Simulation summary

Formula & Symmetry & Functional & Result \\
\hline
orthorhombic Ti$_{2}$SnGeO$_{8}$ & Cmm2 & GGA-PBEsol & electron band mass 1.40 mₑ \\
WMoS2Se2 & P-6m2 & optB88-vdW & directional harmonic mean hole mass ⟨1/m$_{h}$*⟩⁻¹ 0.758 mₑ \\